DFT results

CoCrO3 (R-3); r2SCAN+U; gap slope with pressure: 0.9 meV/GPa; calculated gap slope with log volume: -0.22 eV; calculated least direct gap slope with log volume: 0.26 eV; log moment slope with log volume: 1.65; hydrostatic bulk modulus: 233 GPa
hexagonal Laves phase Co2Mg; r²SCAN; elastic constant (C11): 207 GPa; elastic constant (C12): 91.0 GPa; elastic constant (C13): 72.6 GPa; elastic constant (C33): 219 GPa; elastic constant (C44): 43.9 GPa
AlZnCsF6 (Imma); r²SCAN; nearest neighbours (Al–F): 1.79 Å; nearest neighbours (Zn–F): 1.98 Å; nearest neighbours (Cs–F): 3.04 Å
HIO3 (P212121); GW (G0W0 from r2SCAN); calculated least direct gap: 5.28 eV; quasiparticle weight at valence top: 0.77; quasiparticle weight at conduction bottom: 0.81; calculated band gap with spin-orbit coupling: 5.02 eV; calculated least direct gap with spin-orbit coupling: 5.09 eV
FeMg4O5 (P-1); r2SCAN+U; elastic constant (C11): 301 GPa; elastic constant (C12): 85.1 GPa; elastic constant (C13): 78.5 GPa; elastic constant (C22): 339 GPa; elastic constant (C23): 77.3 GPa; elastic constant (C33): 353 GPa
CrLi2Cl4 (C2/c); r2SCAN+U; electrons per atom (filled shells, Cr 3d): 4.6; band centre from the valence band top (filled shells, Cr 3d): -1.82 eV; electrons per atom (filled shells, Cl 3p): 5.6; band centre from the valence band top (filled shells, Cl 3p): -3.67 eV
Nb2BS MAX phase; r²SCAN; quadrupole coupling size (B): 0.237 MHz; highest NQR line (B): 0.118 MHz; field gradient Vzz (S): 2.09 ×10²¹ V/m²; field gradient's asymmetry (S): 0.00; quadrupole coupling size (S): 3.50 MHz; highest NQR line (S): 1.75 MHz
Mn4HgBr8 (R-3m); r2SCAN+U+rVV10; energy above hull: 72 meV/atom; density: 3.84 g/cm³; formation energy with spin-orbit coupling: -1.079 eV/atom
PtFe4Nb (F-43m); r²SCAN; states at the Fermi level: 0.35 per eV per atom
Au4La3Ge4 (C2/m); r²SCAN; interband ε2 (0.5 eV): 51; interband ε2 (0.75 eV): 35; interband ε2 (1 eV): 28; interband ε2 (1.25 eV): 24; interband ε2 (1.5 eV): 17; interband ε2 (2 eV): 17
Ga3Ni4Y2Si (P-4m2); r²SCAN; shear modulus: 45.6 GPa; Young's modulus: 122 GPa; Poisson ratio: 0.34; density: 6.88 g/cm³; hydrostatic bulk modulus: 127 GPa; universal anisotropy index: 0.79
BaCu2P2Se6 (P-1); r2SCAN+rVV10; elastic constant (C44): 24.9 GPa; elastic constant (C55): 9.2 GPa; elastic constant (C66): 6.6 GPa; elastic constant (C14): 2.0 GPa; elastic constant (C15): -1.9 GPa; elastic constant (C16): -1.7 GPa
Ta2Zn4O9 (P-1); r²SCAN; electrons per atom (filled shells, Zn 3d): 9.9; band centre from the valence band top (filled shells, Zn 3d): -4.47 eV; electrons per atom (filled shells, Ta 5d): 2.3; band centre from the valence band top (filled shells, Ta 5d): -4.15 eV; electrons per atom (filled shells, O 2p): 5.1; band centre from the valence band top (filled shells, O 2p): -2.83 eV
Ir3Rh3Hf2 (Pmmm); r²SCAN; plasma frequency: 5.72 eV; rms Fermi velocity: 5.27 ×10⁵ m/s; resistivity times mean free path: 8.68 ×10⁻¹⁶ Ω m²; lowest plasma frequency: 5.59 eV; highest plasma frequency: 5.84 eV; resistivity times mean free path along best axis: 8.44 ×10⁻¹⁶ Ω m²
AuPd2Te4 (C2/m); r2SCAN+rVV10; absorption of a small sphere in water (400 to 700 nm): 24 μm²/μm³; absorption of a small sphere in water (700 to 1350 nm): 3.5 μm²/μm³
LiGe3P3 (Pmc2_1); r²SCAN; mean electron mass: 0.36 electron masses